DFT results

According to DFT-LDA, monoclinic Ti2Ni2GeSi [P2_1/m] (remark: doubtful: it includes the strain energy of another functional's geometry) has a formation energy of -0.8 eV/atom.
At the DFT (PBE) level, orthorhombic Co4HfZrSi2Ge2 [Amm2] shows a formation energy of -0.6 eV/atom.